{"formula": "orthorhombic BiAuCa", "sg": "#36", "case": "Cd_Au center, 1/8 substitution", "xc": "r²SCAN", "doped-site bond distance d_avg, averaged over the 7 nearest neighbours [Å]": 3.112}
{"formula": "monoclinic Gd2O3", "sg": "#12", "case": "Sc_Gd center (site 1 of 3), 1/12 substitution", "xc": "PBEsol", "remark": "doubtful: a label or description may not fit the structure that was computed", "doped-site bond distance d_avg, averaged over the 7 nearest neighbours [Å]": 2.382}
{"formula": "triclinic TaBiO4", "case": "Hf_Bi center (site 2 of 2), 1/4 substitution", "xc": "r²SCAN", "doped-site bond distance d_avg, averaged over the 7 nearest neighbours [Å]": 2.194, "relative change in volume per atom [%]": -3.190}
{"formula": "ferroelectric orthorhombic ZrO2", "case": "Pt_Zr center, 1/16 substitution", "xc": "HSE06", "doped-site bond distance d_avg, averaged over the 7 nearest neighbours [Å]": 2.166, "relative change in volume per atom [%]": 1.232}